Computed values

[HSE06+D3] C₂N₂Te₂ (P2₁2₁2₁), pressure: 1 GPa (remark: doubtful): hole mass (harmonic mean over directions) = 2.445 m_e
[HSE06] Si₃N (Cmmm), pressure: 4.5 GPa: calculated band gap = 0.00 eV
[r2SCAN] MnTiMoCo (P4mm) (remark: doubtful): calculated band gap = 0.00 eV
[PBEsol] Ge₄Si₇C (P3m1): bulk modulus = 90 GPa
[HSE06] SrAg₂SnS₄ (I222): volume = 24.3 Å³/atom
[MACE-MPA-0 (machine-learned potential)] Nb3Hf2Ta3C8 (P2/m): shear modulus (Hill average) = 208.1 GPa, Young's modulus (Hill average) = 517.3 GPa, Poisson's ratio (Hill average) = 0.243, longitudinal speed of sound in a polycrystal = 7.322 km/s, transverse speed of sound in a polycrystal = 4.265 km/s, elastic Debye temperature = 622.9 K
[PBEsol] Sn₄C₃O (R-3m): volume = 13.9 Å³/atom
[LAK] HfIrSn (Pnma): density of states within about 0.4 eV of the Fermi level = 0.424 states/eV per atom